DFT results

- Pbcn-phase HfO2 with Sr substituting 3.12% of the cations, compensated by O vacancies at 1.56% of O sites, clamped to the polar phase's (001) plane at -2% biaxial strain, in its own lowest orientation, one quasi-random Hf31SrO63 cell: HSE06 on r2SCAN+rVV10 geometries (remark: not checked against measurements) theoretical Eg (counting any defect levels) 5.33 eV
- zircon-type hafnium orthosilicate, N-for-O substitution (N_O), charge +3, spin 1, about C1 symmetry: HSE06 (remark: such values missed their lab check; this charge is never the stable one; a lower, rearranged state exists; not corrected for spin contamination) spin-spin contribution to the zero-field splitting D 45554 MHz, spin-spin ZFS parameter abs(ESS) 504 MHz